According to r2SCAN+U, A-site-ordered perovskite Mn4Cu3YO12 [Im-3] has an yttrium 4d occupation number per atom of 1.1, an yttrium 4d band centre (filled states only, Fermi level at zero) of -4.31 eV, a copper 3d occupation number per atom of 9.2, a copper 3d band centre (filled states only, Fermi level at zero) of -4.29 eV, a manganese 3d occupation number per atom of 4.8 and a manganese 3d band centre (filled states only, Fermi level at zero) of -5.03 eV.

According to r²SCAN, NiPd4CuGa2 [P4/mmm] has an average volume per atom of 13.6 Å^3/atom.

According to r²SCAN, Ni4YAs2 [R-3m] has an interband contribution to ε2 at 0.5 eV of 65, an interband contribution to ε2 at 0.75 eV of 50, an interband contribution to ε2 at 1 eV of 29, an interband contribution to ε2 at 1.25 eV of 22, an interband contribution to ε2 at 1.5 eV of 17 and an interband contribution to ε2 at 2 eV of 14.

At the r2SCAN+rVV10 level, NpPb2AgS5 [Cmc21] shows a Np-site μ_spin magnitude (incl. SOC) of 2.21 μB and a total spin mag. moment incl. SO coupling of 1.88 μB per formula unit.

At the r²SCAN level, GaIr2Ni4Si [P-4m2] shows a gallium 4p occupation number per atom of 2.5, a gallium 4p band centre (filled states only, Fermi level at zero) of -4.46 eV, a silicon 3p occupation number per atom of 3.0 and a silicon 3p band centre (filled states only, Fermi level at zero) of -5.42 eV.

At the r²SCAN level, Co6Fe5Ti [Cmmm] shows a magnetic moment at the Ti site of -0.50 μB.

At the r²SCAN level, RbLaTiO4 [P4/nmm] shows a hydrostatic pressure coefficient of the energy gap of 17.2 meV/GPa, a calculated volume deformation potential of the band gap aV of -1.44 eV, a calculated dE_g^dir/d ln V of -1.63 eV and an incompressibility K of 84.2 GPa.

At the r²SCAN level, PdUSi [Pnma] shows a total magnetic moment per atom of 0.00 μB/atom.

According to r²SCAN, Al2Zn2Sr [I4/mmm] has an interband contribution to ε2 at 0.5 eV of 23, an interband contribution to ε2 at 0.75 eV of 19, an interband contribution to ε2 at 1 eV of 16, an interband contribution to ε2 at 1.25 eV of 15, an interband contribution to ε2 at 1.5 eV of 17 and an interband contribution to ε2 at 2 eV of 22.

At the r²SCAN level, CuIrTi2 [P4/mmm] shows an unscreened Drude plasma energy of 3.80 eV, a lowest bare plasma energy over all polarisations of 3.65 eV, an energy of the lowest-lying plasmon of 14.54 eV, a solar absorptance of an opaque sample of 45 %, a light transmittance τv of a 10 nm layer of 27 % and a bandwidth of hyperbolic dispersion of 0.00 eV.

According to r²SCAN, SnRh6W [P4/mmm] has a G of 132 GPa, an elastic modulus of 337 GPa, a negative ratio of transverse to axial strain of 0.28, a calculated density of 13.1 g/cm³, an incompressibility K of 255 GPa and a universal anisotropy factor AU of 0.24.

According to r²SCAN, PdMoTi4 [P4/mmm] has an interband contribution to ε2 at 0.5 eV of 96, an interband contribution to ε2 at 0.75 eV of 67, an interband contribution to ε2 at 1 eV of 47, an interband contribution to ε2 at 1.25 eV of 40, an interband contribution to ε2 at 1.5 eV of 34 and an interband contribution to ε2 at 2 eV of 27.

At the r²SCAN level, AgCa12Sr3 [P4/mmm] shows an E_form of 0.03 eV atom⁻¹.

At the r²SCAN level, LaCu6In6 [Immm] shows a g(EF) of 0.24 per eV per atom.

According to r²SCAN, BaSO3 [Pm] has a barium 5p occupation number per atom of 6.0, an occupied Ba 5p band center relative to the valence band maximum of -11.08 eV, a sulfur 3p occupation number per atom of 2.1, an occupied S 3p band center relative to the valence band maximum of -5.19 eV, an oxygen 2p occupation number per atom of 5.0 and an occupied O 2p band center relative to the valence band maximum of -3.31 eV.

At the r²SCAN level, ZnPd2Y3 [P4/mmm] shows an elastic constant C11 of 127 GPa, an elastic constant C12 of 74.5 GPa, an elastic constant C13 of 57.8 GPa, an elastic constant C33 of 126 GPa, an elastic constant C44 of 32.0 GPa and an elastic constant C66 of 40.7 GPa.